| crystal | symmetry | method | alloy formation enthalpy from the Ima2 parent compounds Ba2ZnAsBi and Ba2ZnPBi [meV per atom] |
|---|---|---|---|
| Ba4Zn2AsPBi2 | #8 | GGA-PBEsol | -0.268 |